Computed values

Mg3ZnNi2In3 intermetallic (P-62m) was studied in r2SCAN+rVV10, where its formation energy per atom equals -0.08 eV atom⁻¹.
the molybdenum tungsten titanium silicide Mo2WTiSi4 (Pmm2) was studied in MACE-MPA-0 (machine-learned potential) (remark: doubtful: it relaxed to a cell whose proportions differ from the given one's by over 8%), where its isotropic shear modulus μ (Hill approximation) equals 71.43 GPa, its E_Hill equals 187.4 GPa, its ν_H equals 0.312, its longitudinal sound velocity v_l (polycrystalline) equals 5.971 km/s, its v_t (polycrystal) equals 3.121 km/s and its θ_D from the mean sound velocity equals 419.9 K.
Within r²SCAN, the sodium tantalum nitride NaTaN2 (I-42d) is found to have a hole eff. mass (directional harmonic avg.) of 1.449 m_0.
Within AK13, the beryllium cadmium zinc sulfide BeCdZn2S4 (I-42m) is found to have a hole eff. mass (directional harmonic avg.) of 0.823 m_0.
Ag2RhCu intermetallic (P4mm) (on the lattice of Ir2RhCu) was studied in WC, where its theoretical bandgap equals 0.00 eV.
the beryllium zinc telluride BeZnTe2 (R3m) (-1.2% biaxial strain in the (0001) plane) was studied in r2SCAN0, where its theoretical lowest direct bandgap equals 4.023 eV.
Within PBEsol, BaIn2Te3Se (C2) is found to have a mean atomic volume of 34.8 Å³/atom.
WMoRh2 (I4/mmm) was studied in LDA, where its electronic density of states near the Fermi level (within about 0.2 eV) equals 0.495 states/eV per atom and its ⟨v_F⟩ equals 7.084 10⁵ m/s.